DFT results

Crystal	Space group	Functional	Calculated band gap [eV]
Ta3Ni5Sb5	C2	HSE	0.8
F$_6$MgPo	R$\bar{3}$, no. 148	r²SCAN	5.8
Mg$_{15}$O$_{32}$ScSi$_7$Tl	Cm, no. 8	r2SCAN0	6.5
CdSTe$_4$Zn$_4$	Imm2, no. 44	DD-RSH-CAM with spin-orbit coupling	2.2